| Formula | Symmetry | Case | Theory | Remark | Result |
|---|---|---|---|---|---|
| (001) IrInO₄ surface | P2/c | 5.3 Å film | SCAN+rVV10 | doubtful: the gap is so narrow that the bands may be crossed or inverted | calculated minimum direct band gap 0.200 eV |
| TiMo | Pmmn | (010) surface, 4.4 Å film | DFT (PBEsol) | - | γ_surf 2.52 J m⁻² |
| KCuS | Pnma | Ni-for-Cu substitution, 1 in 8 | r2SCAN+rVV10 | doubtful | calculated width of the largest electronic gap close to EF 0.801 eV |
| WVO4 | P-421m | - | PBEsol+U | - | density of states within about 0.4 eV of the Fermi energy 0.378 states/eV per atom |